DFT results

the (110) ZrAu₂ surface in I4/mmm (10.0 Å film) was studied in DFT-PBEsol, where its WF equals 4.5 eV.
YScPd₄Sn₂ in R-3m was studied in PET-OMAD-S (machine-learned potential), where its elastic tensor component C44 equals 31.75 GPa, its Poisson's ratio (Hill) equals 0.368, its longitudinal sound velocity vl (polycrystalline) equals 4.175 km s⁻¹, its vt (polycrystal) equals 1.911 km s⁻¹ and its elastic-constant Debye temperature TD equals 244.8 K.
Within hybrid DFT (HSE06), a neutral Se-on-Te antisite (site 2 of 3) in Pb4SeTe3 in Pm (32-atom cell) (remark: doubtful) is found to have a theoretical largest energy gap near the Fermi level of 0.677 eV and a theoretical energy gap between occupied and unoccupied states of 0.677 eV.
Within HLE17, Rb₂NaAs in Cmcm is found to have a theoretical E_gap of 0.8 eV.
Within GAM, the (11-20) surface of Ba2PdCuP2 in P-6m2 (8.3 Å film) is found to have a density of electronic states g(E) within roughly 0.2 eV on either side of the Fermi level of 0.560 states/eV per atom.
the (11-20) YNi₂CuGa₄ surface in R-3m (10.1 Å film) was studied in vdW-DF2 (remark: doubtful: it includes the strain energy of another functional's geometry), where its surface energy γ equals 0.6 J/m2.
Within hybrid DFT (HSE06), the (110) surface of CoPtCu in P4mm (5.7 Å film) is found to have a magnetic moment of 0.8 μ_B/atom.
Within DFT (r2SCAN), a cobalt dopant on a palladium site (next to 7 In, 6 Pd and 1 Zn) in Pd₆ZnIn₅ in C2/m (1 in 12) is found to have a density of electronic states g(E) within roughly 0.4 eV on either side of the Fermi level of 0.322 states/eV per atom, a spin polarization near EF of -5.59 % and a largest local spin magnetic moment μ_spin of 1.767 Bohr magnetons.
Within TM, a neutral W vacancy in WRu3Ge4 in R3 (32-atom cell, from the pure elements) (remark: doubtful: it includes the strain energy of another functional's geometry) is found to have a defect formation energy of 0.1 eV.
Within vdW-DF3-opt2, Zr₂O in P4₂/mnm is found to have a density of electronic states g(E) within roughly 0.2 eV on either side of the Fermi level of 0.525 states/eV per atom.
In experiments on Mo2C (phase not stated), the work function is 4.74 eV. Within r2SCAN+SOC, the (010) dimolybdenum carbide surface in Pnnm (10.4 Å film) is found to have a WF of 3.7 eV.
Within optB88-vdW, neutral antisite palladium on the bismuth sublattice in Mg₂PdBi in P4/mmm (32-atom cell, from the pure elements) (remark: doubtful: it includes the strain energy of another functional's geometry) is found to have a defect formation energy of -1.3 eV.
The neutral indium vacancy in Pt₃In in P6₃/mmc (24-atom cell) was studied in HISS, where its density of electronic states g(E) within roughly 0.4 eV on either side of the Fermi level equals 0.681 states/eV per atom.
Within DFT (r2SCAN), the (010) SrBiO₂Br surface in P2₁/m (8.5 Å film) is found to have a theoretical smallest direct gap of 3.648 eV.
Within SevenNet-0 (machine-learned potential), LaYGa₂O₆ in R32 is found to have a volume of 12 Å³ per atom.
The (100) surface of Li2MgTiO4 in I-4m2 (6.0 Å film) was studied in WC, where its E_vac − E_VBM equals 5.5 eV.
A (100) film of ScGeO (about 7 Å thick (on the ordered crystal's own axes), with Lu for the outermost Sc) was studied in HISS, where its WF equals 3.7 eV.
In the lab, SnO2 (P42/mnm) shows an ionisation energy of 7.9 eV (valence band maximum relative to vacuum). the (100) stannic oxide surface in Pnma (9.2 Å film) was studied in DFT-PBEsol, where its E_vac − E_VBM equals 7.0 eV.
An arsenic dopant on a nitrogen site (next to 3 Nb and 3 V) in Nb₃V₂N₅ in P-6m2 (1 in 20) was studied in DFT (r2SCAN), where its density of electronic states g(E) within roughly 0.4 eV on either side of the Fermi level equals 0.193 states/eV per atom.
A gallium dopant on an aluminum site in ZrNiCuAl in F-43m (1 in 8) was studied in DFT-PBEsol, where its density of electronic states g(E) within roughly 0.4 eV on either side of the Fermi level equals 0.466 states/eV per atom.
W₂Si in P-31m was studied in DFT (r2SCAN), where its density of electronic states g(E) within roughly 0.4 eV on either side of the Fermi level equals 0.406 states/eV per atom.
Within hybrid DFT (HSE06), Si substituting for Ga (site 2 of 3) in In4Ga3AlSb8 in Cm (1 in 6) (remark: doubtful) is found to have a substitution energy of 1.6 eV.
CaMg₅Ga₂ in Immm was studied in BLYP, where its density of electronic states g(E) within roughly 0.2 eV on either side of the Fermi level equals 0.378 states/eV per atom.
Bi substituting for Ru in Sr3Ru2O7 in Ccce (1 in 8) was studied in vdW-DF-cx, where its density of electronic states g(E) within roughly 0.4 eV on either side of the Fermi level equals 0.454 states/eV per atom, its spin polarization near EF equals -15.39 %, its cell spin magnetic moment equals 10.5 Bohr magnetons and its largest local spin magnetic moment μ_spin equals 1.115 Bohr magnetons.